Computed values

| crystal | symmetry | case | method | remark | net magnetization [μB/atom] | observed |
|---|---|---|---|---|---|---|
| cubic iron(II) selenide (FeSe) | Fm-3m | - | rev-vdW-DF2 | not the ground state | 1.48 | - |
| chromium oxybromide (CrOBr) | - | sheet, -3% in-plane biaxial strain | PBE+U | - | 1.00 | - |
| C14 HfFe2 | P6_3/mmc | at 15 GPa | GGA-PBE | - | 0.86 | HfFe2 (MgCu2 type, Fd-3m) at ambient pressure: saturation moment per atom = 0.973 μB |
| monoclinic copper(II) pyrovanadate (Cu2V2O7) | C2/m | - | PBE+U | - | 0.00 | - |
| tetragonal intermetallic PdNi2 | I4/mmm | - | GGA-PBE | - | 0.56 | - |
| trigonal Mo3ReS7Se | P3m1 | under biaxial strain of +2% in the (0001) plane, other dimensions fixed | PBE+D3(BJ) | - | 0.04 | - |
| VNbAs2Cl2 | P2/m | +3% biaxial strain in the (010) plane | r²SCAN | - | 0.00 | - |
| tetragonal nickel(II) oxide (NiO) | P4_2/mmc | constrained to the PdO lattice | GGA-PBEsol | - | 0.12 | - |
| CoAg | R-3m | +2.25% uniaxial strain along [0001] | DFT-LDA | - | 0.80 | - |
| monoclinic intermetallic IrRhCo2 | Cm | - | optB86b-vdW | - | 0.55 | - |
| orthorhombic hafnium titanium chromium nitride (Hf2Ti2CrN5) | Imm2 | - | GGA-PBEsol | - | 0.23 | - |
| orthorhombic intermetallic FeNi3 | Cmmm | - | GGA-PBE | - | 1.14 | FeNi3 (Cu3Au type, Pm-3m): saturation moment per atom = 1.2 μB (ordered, approximate) |